{"compound": "Ni-doped polar orthorhombic ZrO2 (Pca2₁) with Ni on 9.38% of cation sites and charge-compensating vacancies on 4.69% of O sites", "system": "stress-free, one quasi-random Zr29Ni3O61 cell", "method": "r2SCAN+rVV10", "effective coordination number of Ni": 4.9, "mean interatomic distance from Ni to its bonded neighbors [Å]": 2.039, "effective coordination number of Zr": 6.5, "mean interatomic distance from Zr to its bonded neighbors [Å]": 2.135, "effective coordination number of O": 3.4, "mean interatomic distance from O to its bonded neighbors [Å]": 2.130}